Calculated properties

gas-phase ligand-exchange reaction InF3 + SiCl4 → InClF2 + SiCl3F; transition-state theory with Eckart tunneling on ωB97M-V//ωB97X-D3(BJ) (remark: not checked against measurements; part of the path wasn't followed, so the barrier may be higher; overstated, as the saddle lies below the reactants); log10 of the reaction efficiency k/k_coll at 100 °C in the high-pressure limit -1.4; log10 of the reaction efficiency k/k_coll at 200 °C in the high-pressure limit -2.1; log10 of the reaction efficiency k/k_coll at 300 °C in the high-pressure limit -2.6; log10 of the reaction efficiency k/k_coll at 400 °C in the high-pressure limit -2.9
gas-phase formation of Pt(CH3CH2O)F5 and HF from PtF6 and CH3CH2OH by protonolysis; transition-state theory with Eckart tunneling on ωB97M-V//ωB97X-D3(BJ) (remark: this method missed its lab check on rates; in ωB97M-V at 300 °C it's limited by collisions, so only an upper bound; overstated, as the saddle lies below the reactants; strong spin-orbit coupling is left out); log10 of the reaction efficiency k/k_coll at 100 °C in the high-pressure limit 0.0; log10 of the reaction efficiency k/k_coll at 200 °C in the high-pressure limit 0.0; log10 of the reaction efficiency k/k_coll at 300 °C in the high-pressure limit 0.0; log10 of the reaction efficiency k/k_coll at 400 °C in the high-pressure limit 0.0
gas-phase formation of SiBr(NH2)3 and HBr from SiBr2(NH2)2 and NH3 by protonolysis; transition-state theory with Eckart tunneling on ωB97M-V//ωB97X-D3(BJ) (remark: this method missed its lab check on rates; a lower saddle may exist); log10 of the reaction efficiency k/k_coll at 100 °C in the high-pressure limit -5.0; log10 of the reaction efficiency k/k_coll at 200 °C in the high-pressure limit -5.0; log10 of the reaction efficiency k/k_coll at 300 °C in the high-pressure limit -5.0; log10 of the reaction efficiency k/k_coll at 400 °C in the high-pressure limit -5.0
gas-phase abstraction ScCp2Cl + SiCl3 → ScCp2 + SiCl4; transition-state theory with Eckart tunneling on ωB97M-V//ωB97X-D3(BJ) (remark: not checked against measurements; in ωB97M-V at 300 °C it's limited by the products' separation, so only an upper bound; overstated, as the saddle lies below the reactants); log10 of the reaction efficiency k/k_coll at 100 °C in the high-pressure limit -3.3; log10 of the reaction efficiency k/k_coll at 200 °C in the high-pressure limit -2.9; log10 of the reaction efficiency k/k_coll at 300 °C in the high-pressure limit -2.8; log10 of the reaction efficiency k/k_coll at 400 °C in the high-pressure limit -3.2
gas-phase abstraction reaction of O atoms with SiHCl3 to give SiCl3 and OH; transition-state theory with Eckart tunneling on ωB97M-V//ωB97X-D3(BJ); log10 of the reaction efficiency k/k_coll at 100 °C in the high-pressure limit -3.6; log10 of the reaction efficiency k/k_coll at 200 °C in the high-pressure limit -3.5; log10 of the reaction efficiency k/k_coll at 300 °C in the high-pressure limit -3.3; log10 of the reaction efficiency k/k_coll at 400 °C in the high-pressure limit -3.2
the gas-phase ligand exchange WH2Cl4 + SiH4 → WH3Cl3 + SiH3Cl; transition-state theory with Eckart tunneling on ωB97M-V//ωB97X-D3(BJ) (remark: not checked against measurements; a lower saddle may exist); log10 of the reaction efficiency k/k_coll at 100 °C in the high-pressure limit -8.7; log10 of the reaction efficiency k/k_coll at 200 °C in the high-pressure limit -7.9; log10 of the reaction efficiency k/k_coll at 300 °C in the high-pressure limit -7.3; log10 of the reaction efficiency k/k_coll at 400 °C in the high-pressure limit -6.9
the gas-phase abstraction SiCl(CH3)3 + OH → SiCl(CH2)(CH3)2 + H2O; transition-state theory with Eckart tunneling on ωB97M-V//ωB97X-D3(BJ); log10 of the reaction efficiency k/k_coll at 100 °C in the high-pressure limit -3.6; log10 of the reaction efficiency k/k_coll at 200 °C in the high-pressure limit -3.6; log10 of the reaction efficiency k/k_coll at 300 °C in the high-pressure limit -3.5; log10 of the reaction efficiency k/k_coll at 400 °C in the high-pressure limit -3.5
the gas-phase protolysis Pt(CH3)(cod)(OH) + H2O → Pt(cod)(OH)2 + CH4, cod: 1,5-cyclooctadiene; transition-state theory with Eckart tunneling on ωB97M-V//ωB97X-D3(BJ) (remark: this method missed its lab check on rates); log10 of the reaction efficiency k/k_coll at 100 °C in the high-pressure limit -27.9; log10 of the reaction efficiency k/k_coll at 200 °C in the high-pressure limit -23.2; log10 of the reaction efficiency k/k_coll at 300 °C in the high-pressure limit -20.0; log10 of the reaction efficiency k/k_coll at 400 °C in the high-pressure limit -17.7
gas-phase formation of W(NH2)2Cl3 and HCl from W(NH2)Cl4 and NH3 by protonolysis; transition-state theory with Eckart tunneling on ωB97M-V//ωB97X-D3(BJ) (remark: this method missed its lab check on rates; strong spin-orbit coupling is left out); log10 of the reaction efficiency k/k_coll at 100 °C in the high-pressure limit -8.0; log10 of the reaction efficiency k/k_coll at 200 °C in the high-pressure limit -7.3; log10 of the reaction efficiency k/k_coll at 300 °C in the high-pressure limit -6.8; log10 of the reaction efficiency k/k_coll at 400 °C in the high-pressure limit -6.4
gas-phase formation of Pt(CH3S)F5 and HF from PtF6 and CH3SH by protonolysis; transition-state theory with Eckart tunneling on ωB97M-V//ωB97X-D3(BJ) (remark: this method missed its lab check on rates; in ωB97M-V at 300 °C it's limited by collisions, so only an upper bound; one step's saddle wasn't found in DFT; overstated, as the saddle lies below the reactants; strong spin-orbit coupling is left out); log10 of the reaction efficiency k/k_coll at 100 °C in the high-pressure limit 0.0; log10 of the reaction efficiency k/k_coll at 200 °C in the high-pressure limit 0.0; log10 of the reaction efficiency k/k_coll at 300 °C in the high-pressure limit 0.0; log10 of the reaction efficiency k/k_coll at 400 °C in the high-pressure limit 0.0
gas-phase ligand-exchange reaction SiH2(OCH3)2 + BH3 → SiH3OCH3 + BH2OCH3; transition-state theory with Eckart tunneling on ωB97M-V//ωB97X-D3(BJ) (remark: not checked against measurements; overstated, as the saddle lies below the reactants); log10 of the reaction efficiency k/k_coll at 100 °C in the high-pressure limit -3.8; log10 of the reaction efficiency k/k_coll at 200 °C in the high-pressure limit -4.0; log10 of the reaction efficiency k/k_coll at 300 °C in the high-pressure limit -4.2; log10 of the reaction efficiency k/k_coll at 400 °C in the high-pressure limit -4.2
gas-phase formation of Ta(CH3O)4I and CH3OH from Ta(CH3O)5 and HI by protonolysis; transition-state theory with Eckart tunneling on ωB97M-V//ωB97X-D3(BJ) (remark: this method missed its lab check on rates; a lower saddle may exist; overstated, as the saddle lies below the reactants); log10 of the reaction efficiency k/k_coll at 100 °C in the high-pressure limit -2.6; log10 of the reaction efficiency k/k_coll at 200 °C in the high-pressure limit -3.1; log10 of the reaction efficiency k/k_coll at 300 °C in the high-pressure limit -3.4; log10 of the reaction efficiency k/k_coll at 400 °C in the high-pressure limit -3.6
gas-phase insertion TaH3Cp2 + SiCl2 → TaH2(SiHCl2)Cp2; transition-state theory with Eckart tunneling on ωB97M-V//ωB97X-D3(BJ) (remark: this method missed its lab check on rates; overstated, as the saddle lies below the reactants; may be far slower at low pressure); log10 of the reaction efficiency k/k_coll at 100 °C in the high-pressure limit -0.1; log10 of the reaction efficiency k/k_coll at 200 °C in the high-pressure limit -1.0; log10 of the reaction efficiency k/k_coll at 300 °C in the high-pressure limit -1.8; log10 of the reaction efficiency k/k_coll at 400 °C in the high-pressure limit -2.5
gas-phase oxidative addition of CH3OH to Ir(Me-amd)(CO) to give IrH(Me-amd)(CH3O)(CO), Me-amd: N,N'-dimethylacetamidinate; transition-state theory with Eckart tunneling on ωB97M-V//ωB97X-D3(BJ) (remark: this method missed its lab check on rates; overstated, as the saddle lies below the reactants; may be far slower at low pressure); log10 of the reaction efficiency k/k_coll at 100 °C in the high-pressure limit -0.6; log10 of the reaction efficiency k/k_coll at 200 °C in the high-pressure limit -1.6; log10 of the reaction efficiency k/k_coll at 300 °C in the high-pressure limit -2.4; log10 of the reaction efficiency k/k_coll at 400 °C in the high-pressure limit -2.8
the gas-phase protolysis WHCp2(OH) + H2O → WCp2(OH)2 + H2; transition-state theory with Eckart tunneling on ωB97M-V//ωB97X-D3(BJ) (remark: this method missed its lab check on rates); log10 of the reaction efficiency k/k_coll at 100 °C in the high-pressure limit -30.0; log10 of the reaction efficiency k/k_coll at 200 °C in the high-pressure limit -24.4; log10 of the reaction efficiency k/k_coll at 300 °C in the high-pressure limit -20.8; log10 of the reaction efficiency k/k_coll at 400 °C in the high-pressure limit -18.3
gas-phase ligand exchange Co(acac)2 + Si2H6 → CoH(acac) + CH3C(O)CHC(CH3)OSiH2SiH3, acac: acetylacetonate; transition-state theory with Eckart tunneling on ωB97M-V//ωB97X-D3(BJ) (remark: not checked against measurements); log10 of the reaction efficiency k/k_coll at 100 °C in the high-pressure limit -19.3; log10 of the reaction efficiency k/k_coll at 200 °C in the high-pressure limit -14.8; log10 of the reaction efficiency k/k_coll at 300 °C in the high-pressure limit -12.5; log10 of the reaction efficiency k/k_coll at 400 °C in the high-pressure limit -11.3